First-principles data

[r²SCAN] ordered PbS0.5Se0.25Te0.25 (I-4m2), at 1.5 GPa: unit-cell parameter a = 6.142 Å, cell parameter along the c axis = 12.20 Å, mass density = 7.936 g/cm^3, average nearest-neighbour interatomic distance = 2.961 Å
[r²SCAN] CuSc3O6 (P-1), +3% biaxial strain in the (010) plane: unit-cell parameter a = 3.357 Å, b-axis lattice constant = 5.055 Å, cell parameter along the c axis = 6.804 Å, mass density = 4.332 g/cm^3, average nearest-neighbour interatomic distance = 1.957 Å, shortest Sc–neighbor distance in the first coordination shell = 2.054 Å
[r2SCAN+D3(BJ)] PtZrS3Te (P3m1), -1% biaxial strain in the (0001) plane: unit-cell parameter a = 3.682 Å, cell parameter along the c axis = 11.55 Å, mass density = 6.248 g/cm^3, average nearest-neighbour interatomic distance = 2.534 Å, shortest Pt–neighbor distance in the first coordination shell = 2.457 Å, longest Pt–neighbour distance in the first coordination sphere = 2.598 Å
[HSE06] Sn2ScLiO6 (R3), +1.2% uniaxial strain along [0001]: unit-cell parameter a = 5.277 Å, cell parameter along the c axis = 14.29 Å, mass density = 5.568 g/cm^3, average nearest-neighbour interatomic distance = 2.038 Å, shortest Li–neighbor distance in the first coordination shell = 2.051 Å, longest Li–neighbour distance in the first coordination sphere = 2.051 Å
[r²SCAN] CoCN2 (cobalt carbodiimide) (P63/mmc), -2% biaxial strain in the (0001) plane: unit-cell parameter a = 2.928 Å, cell parameter along the c axis = 9.232 Å, mass density = 4.794 g/cm^3, average nearest-neighbour interatomic distance = 1.425 Å, shortest Co–neighbor distance in the first coordination shell = 2.004 Å, longest Co–neighbour distance in the first coordination sphere = 2.004 Å
[rVV10] InGeS3 (C2/m): unit-cell parameter a = 12.38 Å, b-axis lattice constant = 3.718 Å, cell parameter along the c axis = 10.21 Å, mass density = 4.010 g/cm^3, average nearest-neighbour interatomic distance = 2.353 Å, lattice parameter β (conventional cell) = 90.21 °
[r²SCAN] ScRbO2 (P63/mmc): unit-cell parameter a = 3.250 Å, cell parameter along the c axis = 12.79 Å, mass density = 4.612 g/cm^3, average nearest-neighbour interatomic distance = 2.330 Å, shortest O–neighbor distance in the first coordination shell = 2.162 Å, longest O–neighbour distance in the first coordination sphere = 2.162 Å; vs measured: a = 3.25, c = 12.79 Å (β, X-ray diffraction)
[r²SCAN] RhPt5 (Cmmm), +1.5% biaxial strain in the (010) plane: unit-cell parameter a = 3.972 Å, b-axis lattice constant = 11.53 Å, cell parameter along the c axis = 3.978 Å, mass density = 19.66 g/cm^3, average nearest-neighbour interatomic distance = 2.751 Å, shortest Pt–neighbor distance in the first coordination shell = 2.751 Å
[r²SCAN] Al7Cu (C2/m): unit-cell parameter a = 9.660 Å, b-axis lattice constant = 5.592 Å, cell parameter along the c axis = 4.802 Å, mass density = 3.426 g/cm^3, average nearest-neighbour interatomic distance = 2.747 Å, lattice parameter β (conventional cell) = 109.4 °
[HSE06] In2Zn3O6 (R3m): unit-cell parameter a = 3.407 Å, cell parameter along the c axis = 41.90 Å, mass density = 6.170 g/cm^3, average nearest-neighbour interatomic distance = 2.002 Å, shortest In–neighbor distance in the first coordination shell = 1.968 Å, longest In–neighbour distance in the first coordination sphere = 2.224 Å
[PBEsol] Ti8NbVCo2 (I4/mmm), +2% biaxial strain in the (001) plane: unit-cell parameter a = 4.396 Å, cell parameter along the c axis = 18.78 Å, mass density = 5.901 g/cm^3, average nearest-neighbour interatomic distance = 2.646 Å, shortest Co–neighbor distance in the first coordination shell = 2.591 Å, longest Co–neighbour distance in the first coordination sphere = 2.615 Å
[r²SCAN] ZrNiSi (P-62m): unit-cell parameter a = 6.362 Å, cell parameter along the c axis = 3.819 Å, mass density = 6.622 g/cm^3, average nearest-neighbour interatomic distance = 2.526 Å
[r²SCAN] FeVNb (Imma), -1.2% biaxial strain in the (010) plane: unit-cell parameter a = 4.838 Å, b-axis lattice constant = 5.109 Å, cell parameter along the c axis = 6.573 Å, mass density = 8.165 g/cm^3, average nearest-neighbour interatomic distance = 2.524 Å, shortest Nb–neighbor distance in the first coordination shell = 2.756 Å
[r²SCAN] In3PtRh2Mg3 (P-62m): unit-cell parameter a = 7.588 Å, cell parameter along the c axis = 3.190 Å, mass density = 8.540 g/cm^3, average nearest-neighbour interatomic distance = 2.740 Å
[r²SCAN] SrHfO3 (strontium hafnate) (Cmcm), +2% biaxial strain in the (001) plane: unit-cell parameter a = 8.293 Å, b-axis lattice constant = 8.391 Å, cell parameter along the c axis = 8.068 Å, mass density = 7.433 g/cm^3, average nearest-neighbour interatomic distance = 2.197 Å, shortest Sr–neighbor distance in the first coordination shell = 2.596 Å; vs measured: unstrained SrHfO3 (orthorhombic perovskite, Pnma): density 7.6 g/cm³
[HSE06] ordered Ga0.4Al0.6P0.4Sb0.6 (R3m), at 1.5 GPa: unit-cell parameter a = 4.120 Å, cell parameter along the c axis = 50.81 Å, mass density = 4.320 g/cm^3, average nearest-neighbour interatomic distance = 2.469 Å